Simulation summary

BOC(CF3)(CHC(CF3)(O)) adsorbed on Ir(111) was studied in rev-vdW-DF2, where its longest C-F bond length within the adsorbate equals 1.37 Å.